Calculated properties

Within LAK on r2SCAN geometries, an O atom (bonded to 2 In and 1 Zn at 1.89 to 2.05 Å) in amorphous InGaZnO4 of low density (5.53 g/cm³) (defect-free, quenched sample 6) (remark: such values missed their lab check; a learned potential made the glass) is found to have a ¹⁷O quadrupolar coupling constant C_Q of 4.45 MHz.